First-principles data

When the gas-phase reaction SnCl4(NCMe) → SnCl4 + MeCN (NCMe: acetonitrile) is calculated with PBE0-D3(BJ), the reactant Sn-N distance to the leaving group is 2.517 angstrom, the total Wiberg-Mayer bond index to the leaving ligand is 0.21, the inverse compliance constant of the breaking bond is 17 N/m, the net Bader charge on the leaving group in the reactant is 0.05 e and the electronic dissociation energy to unrelaxed fragments is 56 kJ mol⁻¹.
We ran PBE0-D3(BJ) on the gas-phase reaction SnH3(NMe2) → SnH3 + NMe2 and found that its reactant Sn-N distance to the leaving group is 2.032 angstrom, its total Wiberg-Mayer bond index to the leaving ligand is 0.82, its inverse compliance constant of the breaking bond is 263 N/m, its net Bader charge on the leaving group in the reactant is -0.54 e and its electronic dissociation energy to unrelaxed fragments is 252 kJ mol⁻¹.
We ran PBE0-D3(BJ) on the gas-phase reaction SnCl(NH2)3 → SnCl(NH2)2 + NH2 and found that its reactant Sn-N distance to the leaving group is 2.009 angstrom, its total Wiberg-Mayer bond index to the leaving ligand is 0.85, its inverse compliance constant of the breaking bond is 279 N/m, its net Bader charge on the leaving group in the reactant is -0.50 e and its electronic dissociation energy to unrelaxed fragments is 327 kJ mol⁻¹.
We ran PBE0-D3(BJ) on the gas-phase reaction SnMe3(NH2) → SnMe3 + NH2 and found that its reactant Sn-N distance to the leaving group is 2.046 angstrom, its total Wiberg-Mayer bond index to the leaving ligand is 0.83, its inverse compliance constant of the breaking bond is 249 N/m, its net Bader charge on the leaving group in the reactant is -0.57 e and its electronic dissociation energy to unrelaxed fragments is 331 kJ mol⁻¹.
We ran PBE0-D3(BJ) on the gas-phase reaction SnCl2(py) → SnCl2 + pyridine (py: pyridine) and found that its reactant Sn-N distance to the leaving group is 2.356 angstrom, its total Wiberg-Mayer bond index to the leaving ligand is 0.42, its inverse compliance constant of the breaking bond is 77 N/m, its net Bader charge on the leaving group in the reactant is 0.12 e and its electronic dissociation energy to unrelaxed fragments is 109 kJ mol⁻¹.
We ran PBE0-D3(BJ) on the gas-phase reaction SnCl3(NEt2) → SnCl3 + NEt2 and found that its reactant Sn-N distance to the leaving group is 2.004 angstrom, its total Wiberg-Mayer bond index to the leaving ligand is 0.84, its inverse compliance constant of the breaking bond is 263 N/m, its net Bader charge on the leaving group in the reactant is -0.40 e and its electronic dissociation energy to unrelaxed fragments is 256 kJ mol⁻¹.